DFT results

Q: What does HSE06 hybrid DFT give for Cu3 Hf2 Pt2 Sc3 Sn5 (C2, monoclinic)?
A: The computed least direct gap is 0.73 eV and the computed band gap with spin-orbit coupling is 0.14 eV.